| crystal | space group | case | theory | remark | specific surface energy [J/m2] |
|---|---|---|---|---|---|
| MgHfBi | P4/nmm | (100) surface, 10.8 Å film | LDA | doubtful: it includes the strain energy of another functional's geometry | 1.2 |